Simulation summary

B1 lithium fluoride was studied in WC, where its electron effective mass equals 0.89 m_e.
IrNiSi (space group No. 216) was studied in PBEsol, where its formation energy equals -0.02 eV/atom.
GeTiO3 (space group No. 221) was studied in SCAN, where its electron effective mass equals 0.29 m_e.
CrFeB8 (space group No. 10) (-2.4% biaxial strain in the (001) plane) was studied in MACE-MPA-0 (machine-learned potential), where its volume equals 7.0 Å³/atom.
Within PBEsol, ordered Mg0.2Zn0.8O (space group No. 44) (+2.4% uniaxial strain along [010]) is found to have an energy relative to the unstrained cell of 2.209 meV/atom and a uniaxial stress, positive in tension of 2.519 GPa.
Within LDA, Cu2SiO4 (space group No. 141) (+1.6% biaxial strain in the (001) plane) is found to have a magnetic moment of 0.00 μB/atom.
Al3BSb2As2 (space group No. 25) was studied in SCAN, where its volume equals 23.2 Å³/atom.
A freestanding sheet of SnSSe (-2% biaxial strain in its plane) was studied in HSE06@PBE, where its calculated smallest direct gap equals 2.158 eV.